DFT results

Formula, Case, Functional, Remark, "E_B(O 1s) (adsorbate-free surface E_vac = 0, calibrated to one experimental line) [eV]", O 1s binding energy shift relative to the substrate peak [eV], ΔBE_initial(O 1s) vs. substrate peak [eV], Final-state contribution to the O 1s core-level shift relative to the substrate peak [eV]
α-cristobalite SiO2(101) with 4.9 single silanols per nm², "surface O atom (bonded to H and Si, and to Hf of the adsorbate; level with the adsorbate-free surface's top heavy atom) beside intact adsorbed Hf(OiPr)4, coverage 0.61 per nm²", r2SCAN ΔSCF on r2SCAN+rVV10 geometries, "its lab check passed, but had no case like this; at best metastable, as a reacted form is lower", 538.83, 0.86, 0.75, 0.11